Within DFT-PBEsol, cubic CuFe₃Zn₄ (Im-3m) (remark: not the ground state) is found to have a magnetization M of 0.00 μB/atom.
rhombohedral Ge₂MgO₆Zn (R3) was studied in GW (G0W0@PBEsol), where its theoretical direct band gap equals 5.552 eV.
Within DFT (LDA), rhombohedral As₂NaSn₂ (R-3m) is found to have an electronic density of states near the Fermi level (within about 0.2 eV) of 0.314 states/eV per atom.
hexagonal BaO₃Re (P6₃mc) ((0001)-plane biaxial strain: -2%) was studied in DFT-PBEsol (remark: doubtful), where its strain energy per atom equals 7.053 meV atom⁻¹.
hexagonal Co₆RuW (P-6m2) was studied in DFT-PBE, where its formation energy per atom equals 0.06 eV per atom.
Within DFT-r2SCAN, La2TiRuO6 (P4/mmm) (at 4 GPa) is found to have an electronic density of states near the Fermi level (within about 0.2 eV) of 0.256 states/eV per atom.
Experiment gives CdSe (zincblende, F-43m) at ambient pressure a zone-centre TO phonon of 169 cm⁻¹ (300 K). zinc blende CdSe (F-43m) (at 8 GPa) was studied in Stillinger-Weber (force field) (remark: without LO-TO splitting), where its top zone-centre optical mode equals 289 1/cm.
tetragonal Ag₂O₄Zn (I4₁/amd) was studied in MACE-MPA-0 (machine-learned potential) (remark: without LO-TO splitting), where its top zone-centre optical mode equals 591 1/cm.
Within HSE06@PBE, orthorhombic B₂CaLi₄O₆ (Pnnm) ((100)-plane biaxial strain: -1.5%) is found to have a theoretical direct band gap of 6.577 eV.
CoNiSi2 (Pmc21) (-0.8% biaxial strain in the (001) plane) was studied in PET-OMat-S (machine-learned potential), where its volume equals 11.8 A^3/atom.
Within PET-OMat-S (machine-learned potential), Ba2FeVO6 (Pmm2) (remark: without LO-TO splitting) is found to have a top zone-centre optical mode of 699 1/cm.
Within DFT-PBE, a two-dimensional structure of HfS₄Sn is found to have a theoretical direct band gap of 0.980 eV.
tetragonal Al₄C₄LuY (P4/m) was studied in PET-MAD-S 1.6 (machine-learned potential), where its C11 equals -2010 GPa, its C12 equals 2500 GPa, its C13 equals 2.55 GPa, its C33 equals 106.4 GPa and its C44 equals 9.04 GPa.
hexagonal MoSeTe (P6₃mc) (+1% biaxial strain in (0001), no Poisson relaxation) was studied in PBE+D3(BJ), where its average nearest-neighbour interatomic distance equals 2.604 Å, its shortest bond length from Te to its first coordination sphere equals 2.717 Å and its first-shell Te bond distance (max.) equals 2.717 Å.
In experiments on ZrO2 (tetragonal, P42/nmc), the smallest direct gap is 5.87 eV (film, nanostructure, 5 nm layers in Al2O3 nanolaminate, Al2O3 absorption subtracted, optical transmission and reflection). ZrO2 (P42/nmc) was studied in PBE0, where its theoretical direct band gap equals 6.572 eV.
A two-dimensional structure of Sb₂Te₃ (isotropic in-plane strain of +1.5%) was studied in DFT-r2SCAN, where its IP equals 5.14 eV.